First-principles data

| Crystal | System | Functional | Remark | Initial-state ΔBE(O 1s) vs. the O mean in the defect-free film [eV] |
|---|---|---|---|---|
| amorphous indium gallium zinc oxide with an atomic ratio of In:Ga:Zn = 1:3:2 | O atom (neighbours Ga at 1.83 Å (which has 4 O), Ga at 1.88 Å (4 O), Zn at 2.03 Å (4 O)), defect-free, quenched sample 6 | DFT (r2SCAN) | not checked against measurements; a learned potential made the glass | 0.07 |